First-principles data

Compound & Space group & System & Theory & Result & measured \\
\hline
B1 ScSb & - & - & r2SCAN+rVV10 & D_calc 5.50 g/cm³; energy above the lowest-energy combination of other phases -198 meV atom⁻¹; E_coh per atom 4.64 eV per atom; electronic density of states at the Fermi level N(E_F) 0.15 per eV per atom & cohesive energy = 774 kJ/mol, or 4.01 eV per atom (heats of formation) \\
Ge3Te4 & R-3m & - & optB86b-vdW & D_calc 6.30 g/cm³; energy above the lowest-energy combination of other phases 26 meV atom⁻¹; electronic density of states at the Fermi level N(E_F) 0.63 per eV per atom & - \\
GaBF4 & I-42m & - & r2SCAN & D_calc 2.82 g/cm³; energy above the lowest-energy combination of other phases 31 meV atom⁻¹; E_coh per atom 4.67 eV per atom & - \\
TiMn2B4 & Immm & - & PBEsol & D_calc 5.79 g/cm³; energy above the lowest-energy combination of other phases 43 meV atom⁻¹; electronic density of states at the Fermi level N(E_F) 0.40 per eV per atom & - \\
cementite-type Cr3C & - & - & PBEsol & D_calc 7.40 g/cm³; energy above the lowest-energy combination of other phases 11 meV atom⁻¹; electronic density of states at the Fermi level N(E_F) 0.74 per eV per atom & - \\
CsAg3Cu4Al8Te16 & I-4 & - & r2SCAN & D_calc 5.07 g/cm³; energy above the lowest-energy combination of other phases 104 meV atom⁻¹; E_coh per atom 3.21 eV per atom & - \\
Ho8Cu8CdPb7 & Fmm2 & no spin & r2SCAN & D_calc 10.70 g/cm³; electronic density of states at the Fermi level N(E_F) 0.407 per eV per atom & - \\
La6Ir3Ag & P2_1/m & - & r2SCAN & D_calc 8.31 g/cm³; energy above the lowest-energy combination of other phases 8 meV atom⁻¹; E_coh per atom 5.44 eV per atom; electronic density of states at the Fermi level N(E_F) 0.65 per eV per atom & - \\
CaLa5Se8 & I-4 & - & r2SCAN+rVV10 & D_calc 6.15 g/cm³; energy above the lowest-energy combination of other phases 7 meV atom⁻¹; E_coh per atom 5.55 eV per atom; electronic density of states at the Fermi level N(E_F) 0.56 per eV per atom & - \\
Ba4O3 & R-3m & - & r2SCAN & D_calc 5.40 g/cm³; energy above the lowest-energy combination of other phases 57 meV atom⁻¹; E_coh per atom 4.70 eV per atom; electronic density of states at the Fermi level N(E_F) 0.40 per eV per atom & - \\
UHfTa2C4 & R3m & - & r2SCAN & D_calc 13.92 g/cm³; energy above the lowest-energy combination of other phases 57 meV atom⁻¹; E_coh per atom 7.99 eV per atom; electronic density of states at the Fermi level N(E_F) 0.50 per eV per atom & - \\
SrHgSiSe4 & Ama2 & - & r2SCAN & D_calc 5.38 g/cm³; energy above the lowest-energy combination of other phases -13 meV atom⁻¹; E_coh per atom 3.44 eV per atom & - \\
Y7WSi8O28 & P1 & - & r2SCAN & D_calc 4.40 g/cm³; energy above the lowest-energy combination of other phases 51 meV atom⁻¹; E_coh per atom 6.82 eV per atom & - \\
ordered AgIn0.5Al0.5Se0.5S1.5 & P1 & - & r2SCAN & D_calc 4.68 g/cm³; energy above the lowest-energy combination of other phases 20 meV atom⁻¹; E_coh per atom 3.60 eV per atom & - \\
Sc5Cd4 & P6_3/mcm & - & r2SCAN & D_calc 5.53 g/cm³; energy above the lowest-energy combination of other phases 64 meV atom⁻¹; E_coh per atom 2.94 eV per atom; electronic density of states at the Fermi level N(E_F) 1.09 per eV per atom & - \\
BaAgIn3 & I4mm & - & r2SCAN & D_calc 6.93 g/cm³; energy above the lowest-energy combination of other phases -17 meV atom⁻¹; E_coh per atom 2.89 eV per atom; electronic density of states at the Fermi level N(E_F) 0.40 per eV per atom & - \\
Zn2AlO2N & Cmc2_1 & - & r2SCAN & D_calc 5.00 g/cm³; energy above the lowest-energy combination of other phases 10 meV atom⁻¹; E_coh per atom 4.53 eV per atom & - \\
BaAu & Pnma & - & r2SCAN & D_calc 8.29 g/cm³; energy above the lowest-energy combination of other phases -32 meV atom⁻¹; E_coh per atom 3.52 eV per atom; electronic density of states at the Fermi level N(E_F) 0.64 per eV per atom & - \\
CuVO3 & C2/c & - & r2SCAN & D_calc 4.12 g/cm³; energy above the lowest-energy combination of other phases 0 meV atom⁻¹; E_coh per atom 5.33 eV per atom & - \\
La4Pb2C & I4/mmm & - & r2SCAN & D_calc 7.25 g/cm³; energy above the lowest-energy combination of other phases 35 meV atom⁻¹; E_coh per atom 4.78 eV per atom; electronic density of states at the Fermi level N(E_F) 0.12 per eV per atom & - \\
BaHfSe3 & P-1 & - & r2SCAN+rVV10 & D_calc 6.48 g/cm³; energy above the lowest-energy combination of other phases 43 meV atom⁻¹; E_coh per atom 5.30 eV per atom & - \\
ZrRh3Zn2 & P-3m1 & - & r2SCAN & D_calc 10.04 g/cm³; energy above the lowest-energy combination of other phases 8 meV atom⁻¹; E_coh per atom 4.89 eV per atom; electronic density of states at the Fermi level N(E_F) 0.28 per eV per atom & - \\
LiPt7 & Fm-3m & - & r2SCAN & D_calc 19.25 g/cm³; energy above the lowest-energy combination of other phases -37 meV atom⁻¹; E_coh per atom 5.44 eV per atom; electronic density of states at the Fermi level N(E_F) 1.09 per eV per atom & - \\
calcite-type GaBO3 & - & - & r2SCAN & D_calc 4.98 g/cm³; energy above the lowest-energy combination of other phases -28 meV atom⁻¹; E_coh per atom 5.85 eV per atom & - \\